compound; case; functional; remark; Arrhenius activation energy for desorption of the gaseous product at 250 °C [eV]; decadic logarithm of the rate constant for release of the gaseous product from the surface in s⁻¹ at 250 °C
methylated a-SiO2 representing SiOCH, with surface densities of 2.8 nm⁻² for Si-CH3 and 1.4 nm⁻² for OH; "reaction [C7H17NO2Si]H* + Ru(EtCp)2 → [C7H17NO2Si]Ru(EtCp)* + EtCpH (Ru(EtCp)2 = bis(ethylcyclopentadienyl)ruthenium) at a full inhibitor layer of (3-aminopropyl)triethoxysilane (bound by APTES + H* → SiC7H18NO2* + C2H6O; 0.7 per nm²), 1.45 nm² supercell, gas pressure 10 Pa"; transition-state theory on HSE06-D3(BJ)//r2SCAN+rVV10; "not checked against measurements; one patch of a glass that a learned potential made; the separated products may be too high; the slab may have a lower form; with estimated vibrations"; 0.74; 12.1